First-principles data

Calculations on Al4P3N (P-43m) with LDA yield a mean electron effective mass of 0.23 electron masses.
With WC, we obtain for cubic PbRbBr3 (Pm-3m) (under an applied pressure of 4 GPa) a mean electron effective mass of 0.15 electron masses.
With PBEsol, we obtain for orthorhombic Sc2Ag2TeSe3 (Fmm2) a mean electron effective mass of 0.99 electron masses.
Calculations on rhombohedral AlGa5N6 (R3) with LDA yield a mean electron effective mass of 0.21 electron masses.
With PBEsol, we obtain for orthorhombic HfSi3O8 (C222) (remark: doubtful) a mean electron effective mass of 0.46 electron masses.
Calculations on SnSi3 (P-4m2) (-1% biaxial strain in the (110) plane) with PBE (remark: doubtful: the gap is so narrow that the bands may be inverted) yield a mean electron effective mass of 0.26 electron masses.
Calculations on orthorhombic Ga3InP2As2 (Pmm2) (under biaxial strain of +1% in the (001) plane) with PBEsol yield a mean electron effective mass of 0.04 electron masses.
With r2SCAN, we obtain for monoclinic YScLi2S4 (C2/m) (remark: doubtful) a mean electron effective mass of 0.55 electron masses.
Calculations on rhombohedral Al2GaInO6 (R3) with WC yield a mean electron effective mass of 0.28 electron masses.
Calculations on MgO with PBE+D3(BJ) yield a mean electron effective mass of 0.35 electron masses.
With PBE, we obtain for Ba3Ti2SnO9 (Pmm2) a mean electron effective mass of 1.54 electron masses.
Calculations on monoclinic Sn3MgO4 (Cm) with PBE+D3 yield a mean electron effective mass of 0.39 electron masses.